Calculated properties

one-shot HSE06 on r2SCAN+rVV10 orbitals and geometries run on unsupported (101) nanosheet comprising 8 cationic layers of orthorhombic Pca21-HfO2, polar axis c, with 1 HCl taken up on each face per 36 Å² cell (remark: not checked against measurements; includes the effect of the field from its faces' net charge; it may have no barrier to the lower form; only metastable) finished: slab energy in excess of the bulk crystal and free HCl at 0 K, divided by the total area of both surfaces = 0.740 J m⁻², E − E_ref (ref.: bulk monoclinic P21/c with isolated HCl at 0 K) = 282.1 meV per cation, E_ads per HCl on the clean slab (negative if exothermic) = -2.705 eV